{"compound": "tungsten disilicide (WSi2)", "space_group": "I4/mmm", "system": "substrate-free layer, 1.19 nm thick, parallel to the (101) plane, [1-1-1] transport at 300 K, 12 atomic layers, two Si-terminated surfaces with an as-cut outer Si–W interlayer distance of 0.99 Å", "method": "RPBE on rescaled r²SCAN geometries", "remark": "not checked against measurements", "ballistic conductance per width (Fermi level shifted by -0.2 eV) [G₀/nm]": 7.72, "ballistic conductance per width (Fermi level shifted by -0.1 eV) [G₀/nm]": 6.85, "ballistic conductance per width (Fermi level shifted by +0.1 eV) [G₀/nm]": 5.67, "ballistic conductance per width (Fermi level shifted by +0.2 eV) [G₀/nm]": 4.87}
{"compound": "iridium (Ir)", "space_group": "Fm-3m", "system": "substrate-free layer, 0.22 nm thick, parallel to the (111) plane, 1 atom thick, at 300 K, current in the [10-1] direction", "method": "RPBE on rescaled r²SCAN geometries", "remark": "not checked against measurements; the relaxation wasn't fully converged", "ballistic conductance per width (Fermi level shifted by -0.2 eV) [G₀/nm]": 9.99, "ballistic conductance per width (Fermi level shifted by -0.1 eV) [G₀/nm]": 9.93, "ballistic conductance per width (Fermi level shifted by +0.1 eV) [G₀/nm]": 9.22, "ballistic conductance per width (Fermi level shifted by +0.2 eV) [G₀/nm]": 8.74}
{"compound": "tantalum nitride (TaN)", "space_group": "P-6m2", "system": "substrate-free layer, 1.27 nm thick, parallel to the (10-10) plane, [0001] transport at 300 K, 10 atomic planes, top and bottom surfaces differ, upper one terminated by Ta", "method": "r2SCAN meta-GGA", "remark": "not checked against measurements; a slightly lower magnetic state may exist", "ballistic conductance per width (Fermi level shifted by -0.2 eV) [G₀/nm]": 8.44, "ballistic conductance per width (Fermi level shifted by -0.1 eV) [G₀/nm]": 7.11, "ballistic conductance per width (Fermi level shifted by +0.1 eV) [G₀/nm]": 4.71, "ballistic conductance per width (Fermi level shifted by +0.2 eV) [G₀/nm]": 4.15}
{"compound": "titanium monosilicide (TiSi)", "space_group": "Pnma", "system": "substrate-free layer, 0.33 nm thick, parallel to the (100) plane, [010] transport at 300 K, 4 atomic layers, two Ti-terminated surfaces with an as-cut outer Ti–Si interlayer distance of 0.86 Å", "method": "PBEsol on rescaled r²SCAN geometries", "remark": "not checked against measurements; very sensitive to the Fermi level", "ballistic conductance per width (Fermi level shifted by -0.2 eV) [G₀/nm]": 2.90, "ballistic conductance per width (Fermi level shifted by -0.1 eV) [G₀/nm]": 2.05, "ballistic conductance per width (Fermi level shifted by +0.1 eV) [G₀/nm]": 1.48, "ballistic conductance per width (Fermi level shifted by +0.2 eV) [G₀/nm]": 2.42}
{"compound": "molybdenum disilicide (MoSi2)", "space_group": "I4/mmm", "system": "substrate-free layer, 1.17 nm thick, parallel to the (001) plane, 9-atomic-layer slab, both surfaces Si-terminated, unrelaxed spacing of 1.29 Å to the subsurface Mo layer, ordered O adlayer (9.7 atoms/nm²) on the top surface, T = 300 K, transport along [010]", "method": "PBEsol on rescaled r²SCAN geometries", "remark": "not checked against measurements; partly reconstructed from the ideal cut", "ballistic conductance per width (Fermi level shifted by -0.2 eV) [G₀/nm]": 4.90, "ballistic conductance per width (Fermi level shifted by -0.1 eV) [G₀/nm]": 3.47, "ballistic conductance per width (Fermi level shifted by +0.1 eV) [G₀/nm]": 5.14, "ballistic conductance per width (Fermi level shifted by +0.2 eV) [G₀/nm]": 6.15}
{"compound": "silver (Ag)", "space_group": "Fm-3m", "system": "substrate-free layer, 0.24 nm thick, parallel to the (111) plane, 1 atom thick, at 300 K, current in the [1-21] direction", "method": "r2SCAN meta-GGA", "remark": "not checked against measurements", "ballistic conductance per width [G₀/nm]": 2.89, "ballistic conductance per cross-sectional area [×10¹⁵ S/m²]": 0.946, "ratio to the bulk's ballistic conductance per area": 1.09, "ratio to the bulk's conductivity (at the same constant relaxation time)": 1.14}
{"compound": "CuAl2", "space_group": "I4/mcm", "system": "free-standing 3.11 nm thick (110) film, 29 atomic layers, both faces Al-terminated and cut 1.35 Å above the next Al layer, 300 K, current along [1-1-1]", "method": "r2SCAN meta-GGA", "remark": "not checked against measurements", "ballistic conductance per width [G₀/nm]": 31.6, "ballistic conductance per cross-sectional area [×10¹⁵ S/m²]": 0.788, "ratio to the bulk's ballistic conductance per area": 0.825, "ratio to the bulk's conductivity (at the same constant relaxation time)": 0.656}
{"compound": "RuAl", "space_group": "Pm-3m", "system": "free-standing 1.05 nm thick (110) film, 5 atomic layers, with 7.9 Cl atoms/nm² adsorbed in an ordered layer on the top face, 300 K, current along [001]", "method": "RPBE on rescaled r²SCAN geometries", "remark": "not checked against measurements; functionals differ widely on its moments; the adsorbed atoms are so close that they probably repel and overlap", "ballistic conductance per width [G₀/nm]": 15.7, "ballistic conductance per cross-sectional area [×10¹⁵ S/m²]": 1.14, "ratio to the bulk's ballistic conductance per area": 0.919, "ratio to the bulk's conductivity (at the same constant relaxation time)": 0.619, "ratio to the clean film's ballistic conductance (along the same crystal direction)": 1.02}
{"compound": "cobalt aluminide (CoAl)", "space_group": "Pm-3m", "system": "substrate-free layer, 2.4 nm thick, parallel to the (110) plane, thickness 12 ML, temperature 300 K, current direction [001]", "method": "r²SCAN on rescaled PBEsol geometries", "remark": "not checked against measurements", "ballistic conductance per width (Fermi level shifted by -0.2 eV) [G₀/nm]": 16.4, "ballistic conductance per width (Fermi level shifted by -0.1 eV) [G₀/nm]": 16.2, "ballistic conductance per width (Fermi level shifted by +0.1 eV) [G₀/nm]": 15.9, "ballistic conductance per width (Fermi level shifted by +0.2 eV) [G₀/nm]": 18.8}
{"compound": "ruthenium (Ru)", "space_group": "P63/mmc", "system": "substrate-free layer, 2.35 nm thick, parallel to the (0001) plane, thickness 11 ML, temperature 300 K, current direction [1-100]", "method": "PBEsol on rescaled r²SCAN geometries", "remark": "not checked against measurements", "ballistic conductance per width [G₀/nm]": 45.2, "ballistic conductance per cross-sectional area [×10¹⁵ S/m²]": 1.50, "ratio to the bulk's ballistic conductance per area": 1.06, "ratio to the bulk's conductivity (at the same constant relaxation time)": 0.931}
{"compound": "tungsten (W)", "space_group": "Im-3m", "system": "substrate-free layer, 1.12 nm thick, parallel to the (110) plane, thickness 5 ML, temperature 300 K, current direction [001]", "method": "r2SCAN meta-GGA", "remark": "not checked against measurements", "ballistic conductance per width [G₀/nm]": 17.7, "ballistic conductance per cross-sectional area [×10¹⁵ S/m²]": 1.22, "ratio to the bulk's ballistic conductance per area": 1.39, "ratio to the bulk's conductivity (at the same constant relaxation time)": 1.11}
{"compound": "tantalum phosphide (TaP)", "space_group": "I41md", "system": "substrate-free layer, 0.65 nm thick, parallel to the (112) plane, [11-1] transport at 300 K, 6 atomic planes, top and bottom surfaces differ, upper one terminated by Ta", "method": "PBEsol + non-self-consistent spin-orbit coupling on rescaled r²SCAN geometries", "remark": "not checked against measurements; functionals differ widely on its moments", "ballistic conductance per width (Fermi level shifted by -0.2 eV) [G₀/nm]": 2.65, "ballistic conductance per width (Fermi level shifted by -0.1 eV) [G₀/nm]": 2.95, "ballistic conductance per width (Fermi level shifted by +0.1 eV) [G₀/nm]": 2.49, "ballistic conductance per width (Fermi level shifted by +0.2 eV) [G₀/nm]": 2.56}
{"compound": "niobium phosphide (NbP)", "space_group": "I41md", "system": "substrate-free layer, 0.5 nm thick, parallel to the (100) plane, thickness 3 ML, temperature 300 K, current direction [001]", "method": "PBEsol on rescaled r²SCAN geometries", "remark": "not checked against measurements; functionals differ widely on its moments", "ballistic conductance per width (Fermi level shifted by -0.2 eV) [G₀/nm]": 1.79, "ballistic conductance per width (Fermi level shifted by -0.1 eV) [G₀/nm]": 1.29, "ballistic conductance per width (Fermi level shifted by +0.1 eV) [G₀/nm]": 1.57, "ballistic conductance per width (Fermi level shifted by +0.2 eV) [G₀/nm]": 1.45}
{"compound": "titanium disilicide (TiSi2)", "space_group": "Fddd", "system": "substrate-free layer, 0.43 nm thick, parallel to the (001) plane, slab of 2 atomic planes at 300 K, current flow parallel to [100], indexed with a shortest and c longest", "method": "RPBE on rescaled r²SCAN geometries", "remark": "not checked against measurements", "ballistic conductance per width [G₀/nm]": 4.75, "ballistic conductance per cross-sectional area [×10¹⁵ S/m²]": 0.855, "ratio to the bulk's ballistic conductance per area": 1.29, "ratio to the bulk's conductivity (at the same constant relaxation time)": 0.983}
{"compound": "AlPt", "space_group": "P213", "system": "substrate-free layer, 1.72 nm thick, parallel to the (110) plane, 30 atomic planes, both surfaces ending in Al 0.65 Å above the adjacent Al/Pt plane as cut, [001] transport direction, at 300 K", "method": "PBEsol + non-self-consistent spin-orbit coupling on rescaled r²SCAN geometries", "remark": "not checked against measurements", "ballistic conductance per width [G₀/nm]": 6.61, "ballistic conductance per cross-sectional area [×10¹⁵ S/m²]": 0.298, "ratio to the bulk's ballistic conductance per area": 1.51, "ratio to the bulk's conductivity (at the same constant relaxation time)": 1.05}
{"compound": "IrAl", "space_group": "Pm-3m", "system": "free-standing 3.14 nm thick (100) film, 21 atomic layers, both faces Al-terminated, 300 K, current along [010]", "method": "RPBE on rescaled r²SCAN geometries", "remark": "not checked against measurements", "ballistic conductance per width [G₀/nm]": 16.0, "ballistic conductance per cross-sectional area [×10¹⁵ S/m²]": 0.389, "ratio to the bulk's ballistic conductance per area": 1.13, "ratio to the bulk's conductivity (at the same constant relaxation time)": 0.953, "share of the ballistic conductance in the majority spin channel [%]": 56}
{"compound": "Al3Sc", "space_group": "Pm-3m", "system": "free-standing 0.72 nm thick (110) film, 5 atomic layers, both faces Al-terminated, with 4.2 F atoms/nm² adsorbed in an ordered layer on the top face, 300 K, current along [001]", "method": "r2SCAN meta-GGA", "remark": "not checked against measurements", "ballistic conductance per width (Fermi level shifted by -0.2 eV) [G₀/nm]": 5.58, "ballistic conductance per width (Fermi level shifted by -0.1 eV) [G₀/nm]": 6.08, "ballistic conductance per width (Fermi level shifted by +0.1 eV) [G₀/nm]": 5.95, "ballistic conductance per width (Fermi level shifted by +0.2 eV) [G₀/nm]": 5.27}
{"compound": "aluminum (Al)", "space_group": "Fm-3m", "system": "substrate-free layer, 0.69 nm thick, parallel to the (111) plane, 3 atomic layers thick, top surface covered by an ordered fluorine overlayer at 7.3 atoms nm⁻², T = 300 K, current ∥ [1-21]", "method": "r2SCAN meta-GGA", "remark": "not checked against measurements; partly reconstructed from the ideal cut", "ballistic conductance per width (Fermi level shifted by -0.2 eV) [G₀/nm]": 12.6, "ballistic conductance per width (Fermi level shifted by -0.1 eV) [G₀/nm]": 12.7, "ballistic conductance per width (Fermi level shifted by +0.1 eV) [G₀/nm]": 13.4, "ballistic conductance per width (Fermi level shifted by +0.2 eV) [G₀/nm]": 13.4}
{"compound": "copper (Cu)", "space_group": "Fm-3m", "system": "substrate-free layer, 3.03 nm thick, parallel to the (110) plane, thickness 24 ML, temperature 300 K, current direction [001]", "method": "RPBE on rescaled r²SCAN geometries", "remark": "not checked against measurements", "ballistic conductance per width (Fermi level shifted by -0.2 eV) [G₀/nm]": 32.3, "ballistic conductance per width (Fermi level shifted by -0.1 eV) [G₀/nm]": 34.0, "ballistic conductance per width (Fermi level shifted by +0.1 eV) [G₀/nm]": 36.0, "ballistic conductance per width (Fermi level shifted by +0.2 eV) [G₀/nm]": 37.2}
{"compound": "molybdenum (Mo)", "space_group": "Im-3m", "system": "substrate-free layer, 1.73 nm thick, parallel to the (100) plane, thickness 11 ML, temperature 300 K, current direction [001]", "method": "r2SCAN meta-GGA", "remark": "not checked against measurements", "ballistic conductance per width (Fermi level shifted by -0.2 eV) [G₀/nm]": 15.8, "ballistic conductance per width (Fermi level shifted by -0.1 eV) [G₀/nm]": 17.2, "ballistic conductance per width (Fermi level shifted by +0.1 eV) [G₀/nm]": 19.2, "ballistic conductance per width (Fermi level shifted by +0.2 eV) [G₀/nm]": 20.8}
{"compound": "tantalum (Ta)", "space_group": "Im-3m", "system": "substrate-free layer, 0.66 nm thick, parallel to the (100) plane, thickness 4 ML, temperature 300 K, current direction [001]", "method": "RPBE on rescaled r²SCAN geometries", "remark": "not checked against measurements", "ballistic conductance per width [G₀/nm]": 6.42, "ballistic conductance per cross-sectional area [×10¹⁵ S/m²]": 0.745, "ratio to the bulk's ballistic conductance per area": 0.428, "ratio to the bulk's conductivity (at the same constant relaxation time)": 0.274}
{"compound": "palladium silicide (Pd2Si)", "space_group": "P-62m", "system": "substrate-free layer, 0.65 nm thick, parallel to the (11-20) plane, [1-100] transport at 300 K, asymmetrically terminated film of 10 atomic planes, Pd outermost on top with the next Pd plane 0.44 Å below the cut", "method": "r2SCAN meta-GGA", "remark": "not checked against measurements", "ballistic conductance per width (Fermi level shifted by -0.2 eV) [G₀/nm]": 3.98, "ballistic conductance per width (Fermi level shifted by -0.1 eV) [G₀/nm]": 3.92, "ballistic conductance per width (Fermi level shifted by +0.1 eV) [G₀/nm]": 3.09, "ballistic conductance per width (Fermi level shifted by +0.2 eV) [G₀/nm]": 2.51}
{"compound": "rhodium (Rh)", "space_group": "Fm-3m", "system": "substrate-free layer, 0.27 nm thick, parallel to the (110) plane, thickness 2 ML, temperature 300 K, current direction [1-10]", "method": "PBEsol on rescaled r²SCAN geometries", "remark": "not checked against measurements", "ballistic conductance per width [G₀/nm]": 7.03, "ballistic conductance per cross-sectional area [×10¹⁵ S/m²]": 2.04, "ratio to the bulk's ballistic conductance per area": 0.876, "ratio to the bulk's conductivity (at the same constant relaxation time)": 0.842}
{"compound": "nickel disilicide (NiSi2)", "space_group": "Fm-3m", "system": "substrate-free layer, 1.24 nm thick, parallel to the (111) plane, 12-atomic-layer slab, both surfaces Si-terminated, unrelaxed spacing of 0.78 Å to the subsurface Ni layer, ordered H adlayer (8 atoms/nm²) on the top surface, T = 300 K, transport along [10-1]", "method": "r2SCAN meta-GGA", "remark": "not checked against measurements", "ballistic conductance per width [G₀/nm]": 7.08, "ballistic conductance per cross-sectional area [×10¹⁵ S/m²]": 0.441, "ratio to the bulk's ballistic conductance per area": 0.801, "ratio to the bulk's conductivity (at the same constant relaxation time)": 0.846, "ratio to the clean film's ballistic conductance (along the same crystal direction)": 0.920}
{"compound": "NbAs", "space_group": "I41md", "system": "free-standing 1.77 nm thick (001) film, 12 atomic layers, unlike faces with the top one Nb-terminated, with 8.3 O atoms/nm² adsorbed in an ordered layer on the top face, 300 K, current along the less conductive in-plane <100> axis", "method": "r2SCAN meta-GGA", "remark": "not checked against measurements", "ballistic conductance per width (Fermi level shifted by -0.2 eV) [G₀/nm]": 6.95, "ballistic conductance per width (Fermi level shifted by -0.1 eV) [G₀/nm]": 5.97, "ballistic conductance per width (Fermi level shifted by +0.1 eV) [G₀/nm]": 4.76, "ballistic conductance per width (Fermi level shifted by +0.2 eV) [G₀/nm]": 5.28}
{"compound": "VSi2", "space_group": "P6222", "system": "free-standing 0.35 nm thick (10-10) film, 5 atomic layers, both faces Si-terminated and cut 0.64 Å above the next Si layer, 300 K, current along [0001]", "method": "r2SCAN meta-GGA", "remark": "not checked against measurements; magnetic here, unlike the bulk, perhaps spuriously; functionals differ widely on its moments", "ballistic conductance per width [G₀/nm]": 3.12, "ballistic conductance per cross-sectional area [×10¹⁵ S/m²]": 0.694, "ratio to the bulk's ballistic conductance per area": 1.72, "ratio to the bulk's conductivity (at the same constant relaxation time)": 2.68, "share of the ballistic conductance in the majority spin channel [%]": 38}
{"compound": "nickel monoaluminide (NiAl)", "space_group": "Pm-3m", "system": "substrate-free layer, 1.82 nm thick, parallel to the (110) plane, 9 atomic layers thick, top surface covered by an ordered hydrogen overlayer at 8.6 atoms nm⁻², T = 300 K, current ∥ [001]", "method": "RPBE on rescaled r²SCAN geometries", "remark": "not checked against measurements", "ballistic conductance per width [G₀/nm]": 18.9, "ballistic conductance per cross-sectional area [×10¹⁵ S/m²]": 0.789, "ratio to the bulk's ballistic conductance per area": 0.817, "ratio to the bulk's conductivity (at the same constant relaxation time)": 0.636, "ratio to the clean film's ballistic conductance (along the same crystal direction)": 0.813}
{"compound": "rhodium silicide (RhSi)", "space_group": "Pnma", "system": "substrate-free layer, 0.32 nm thick, parallel to the (001) plane, [010] transport at 300 K, 4 atomic layers, two Si-terminated surfaces with an as-cut outer Si–Rh interlayer distance of 0.93 Å", "method": "PBEsol + non-self-consistent spin-orbit coupling on rescaled r²SCAN geometries", "remark": "not checked against measurements; the relaxation wasn't fully converged; functionals differ widely on its moments", "ballistic conductance per width [G₀/nm]": 5.31, "ballistic conductance per cross-sectional area [×10¹⁵ S/m²]": 1.30, "ratio to the bulk's ballistic conductance per area": 3.46, "ratio to the bulk's conductivity (at the same constant relaxation time)": 2.18}
{"compound": "cobalt monosilicide (CoSi)", "space_group": "P213", "system": "substrate-free layer, 1.1 nm thick, parallel to the (100) plane, 20 atomic layers, both surfaces Co/Si-terminated and cut 0.87 Å above the next Co/Si plane, T = 300 K, transport along the lower-conductivity in-plane <100> direction", "method": "r2SCAN meta-GGA", "remark": "not checked against measurements; magnetic here, unlike the bulk, perhaps spuriously; functionals differ widely on its moments", "ballistic conductance per width [G₀/nm]": 2.32, "ballistic conductance per cross-sectional area [×10¹⁵ S/m²]": 0.164, "ratio to the bulk's ballistic conductance per area": 2.50, "ratio to the bulk's conductivity (at the same constant relaxation time)": 2.68, "share of the ballistic conductance in the majority spin channel [%]": 53}
{"compound": "titanium trialuminide (Al3Ti)", "space_group": "I4/mmm", "system": "substrate-free layer, 0.79 nm thick, parallel to the (101) plane, D022 structure, 9 atomic layers, both faces Al-terminated and cut 0.87 Å above the next Al layer, 300 K, current along [1-1-1]", "method": "RPBE on rescaled r²SCAN geometries", "remark": "not checked against measurements", "ballistic conductance per width (Fermi level shifted by -0.2 eV) [G₀/nm]": 5.32, "ballistic conductance per width (Fermi level shifted by -0.1 eV) [G₀/nm]": 4.44, "ballistic conductance per width (Fermi level shifted by +0.1 eV) [G₀/nm]": 3.65, "ballistic conductance per width (Fermi level shifted by +0.2 eV) [G₀/nm]": 3.10}
{"compound": "RhAl", "space_group": "Pm-3m", "system": "free-standing 0.45 nm thick (100) film, 3 atomic layers, both faces Al-terminated, 300 K, current along [011]", "method": "PBEsol on rescaled r²SCAN geometries", "remark": "not checked against measurements; the relaxation wasn't fully converged; functionals differ widely on its moments", "ballistic conductance per width (Fermi level shifted by -0.2 eV) [G₀/nm]": 4.23, "ballistic conductance per width (Fermi level shifted by -0.1 eV) [G₀/nm]": 5.39, "ballistic conductance per width (Fermi level shifted by +0.1 eV) [G₀/nm]": 6.99, "ballistic conductance per width (Fermi level shifted by +0.2 eV) [G₀/nm]": 7.10}
{"compound": "CoSi2", "space_group": "Fm-3m", "system": "free-standing 0.92 nm thick (111) film, 9 atomic layers, both faces Si-terminated and cut 0.77 Å above the next Co layer, 300 K, current along [10-1]", "method": "r2SCAN meta-GGA", "remark": "not checked against measurements", "ballistic conductance per width (Fermi level shifted by -0.2 eV) [G₀/nm]": 12.6, "ballistic conductance per width (Fermi level shifted by -0.1 eV) [G₀/nm]": 12.5, "ballistic conductance per width (Fermi level shifted by +0.1 eV) [G₀/nm]": 10.0, "ballistic conductance per width (Fermi level shifted by +0.2 eV) [G₀/nm]": 8.00}